When the decomposition of HCOOH* to HCOO* + H* on the (110) surface of molybdenum precovered with ethylbenzene at 1.7 molecules per square nanometer (1.75 nm² cell, PhEt: ethylbenzene) is calculated with harmonic transition-state theory on RPBE//rev-vdW-DF2 (remark: the search may have missed a lower arrangement of the layer; any barrier to entering the layer is left out), the log10 of the reactive uptake coefficient at 300 °C, excluding site blocking by the layer is -5.4.